Simulation summary

| Formula | Symmetry | Case | Functional | Remark | Result | experimental value |
|---|---|---|---|---|---|---|
| Al1 Ba1 N1 | P4/nmm, tetragonal | - | vdW-DF3-opt2 | - | calculated band gap 0.00 eV | - |
| O1 Zr2 | Pnnm, orthorhombic | - | r²SCAN | - | cell volume per atom 15.9 Å³ per atom | - |
| 1T-zirconium diselenide | - | - | G0W0@r2SCAN | - | G0W0 Fermi surface complexity factor for electrons 5.1; G0W0 electron effective mass along the lightest direction 0.44 m₀; me* (G0W0, heaviest direction) 1.42 m₀; assured Fermi surface complexity factor for electrons from G0W0 5.1; assured DOS mass md* for electrons from G₀W₀ 1.67 m₀ | - |
| Ag2HgGeTe3S | Cm | (001) surface | r2SCAN+rVV10 | may be polar | surface formation energy 0.66 J/m^2 | - |
| Mg2 O12 Zr5 | P1, triclinic | - | r²SCAN | - | calculated direct band gap 4.54 eV | - |
| Ti4AlC3 | P63/mmc | (10-11) surface | r²SCAN | - | surface formation energy 2.32 J/m^2 | - |
| As1 B2 O6 Rb1 | Pna2_1, orthorhombic | - | HSE | - | calculated band gap 6.47 eV | - |
| P2 Si3 | C2/m, monoclinic | - | HSE | - | ΔEf -0.12 eV per atom | - |
| Ag3 I5 Te1 Zr1 | Cm, monoclinic | - | r2SCAN+rVV10 | - | cell volume per atom 34.5 Å³ per atom | - |
| As1 In1 Si1 Sn1 | R3m, rhombohedral | - | r2SCAN+rVV10 | - | ΔEf -0.07 eV per atom | - |
| Co4 Lu1 Y1 | F-43m, cubic | - | r²SCAN | - | cell volume per atom 15.0 Å³ per atom | - |
| Lu4 Mo5 Re3 | R-3m, rhombohedral | spin-orbit: if heavy | Eliashberg theory (on r2SCAN's linear response, with PBEsol's spin-orbit correction) | - | ξ_clean (r²SCAN, incl. spin-orbit coupling correction, if any) 1550 nm; λ⟨ω²⟩ 126 meV² | - |
| Lu4 O12 Ti3 | P-1, triclinic | - | r²SCAN | - | volumetric mass density 7.74 g cm⁻³; cohesive energy of the solid 7.08 eV per atom | - |
| Cr1 S3 Y1 | Pnma, orthorhombic | - | r²SCAN | the magnetic order is undecided | site magnetic moment (max.) 2.73 μB; net magnetization 0.37 T; energy of the lowest non-ferromagnetic order relative to the ferromagnetic state 0.0 meV per magnetic atom | - |
| ordered Mg3As0.5P1.5 | Ia-3, cubic | - | r²SCAN | - | cell volume per atom 22.1 Å³ per atom | - |
| Au10Ga2Al33N35 | P3m1 | - | GGA-PBEsol | - | ΔEf -1.21 eV per atom | - |
| Cs2 Hg1 Sn1 Te4 | I-42m, tetragonal | temperature: 300 | Boltzmann equation in PET-MAD, on a structure that the potential relaxed and DFT didn't | - | isotropic average of the lattice thermal conductivity κl at 300 K from MLP-based BTE calculations 0.56 W m⁻¹ K⁻¹; MLIP-BTE lattice thermal conductivity κL in the best-conducting direction at 300 K 0.86 W m⁻¹ K⁻¹; LTC in the most thermally resistive direction at 300 K from the phonon Boltzmann equation with MLIP force constants 0.41 W m⁻¹ K⁻¹; κph anisotropy ratio (max/min, 300 K, MLFF + BTE) 2.10; average isotopically pure lattice thermal conductivity at 300 K (BTE, machine-learning potential) 0.56 W m⁻¹ K⁻¹; average phonon linewidth-to-frequency ratio at 300 K from the Boltzmann transport equation with a machine-learned interatomic potential 4.63 % | - |
| KNaCuAsO4 | I-4 | - | DD-RSH-CAM with spin-orbit coupling | - | calculated bandgap difference (lowest direct − fundamental, DD-RSH-CAM) 0.15 eV | - |
| rhombohedral aluminum carbide | R-3m, rhombohedral | - | QSGW with the vertex | - | bandgap Eg (QSGW + vertex) 2.64 eV; lowest direct QP bandgap (QSGW incl. vertex correction) 3.35 eV | band gap = 3.0 eV (approximate value) |
| K2 Mg1 Si2 Ti1 | P-4m2, tetragonal | - | HSE | - | calculated band gap 0.67 eV | - |
| As2 Mg4 Te1 | Fd-3m, cubic | (1 1 0) face | r²SCAN | - | surface formation energy 0.78 J/m^2 | - |
| Ge1 Ta2 V3 | Cmcm, orthorhombic | - | r²SCAN | - | cell volume per atom 14.9 Å³ per atom | - |
| Cu4 Ni1 Zn4 | I4/mmm, tetragonal | spin-orbit: if heavy | phonons alone in r2SCAN, at 300 K | - | r2SCAN electron-phonon resistivity at 300 K, SOC-corrected where applicable 4.98 uOhm cm; electronic mean free path ℓ at T = 300 K from r²SCAN, with any spin–orbit coupling correction included 15.6 nm | - |
| ScTaO4 | I41/a | - | r²SCAN | - | net spin moment 0.00 μ_B/atom | - |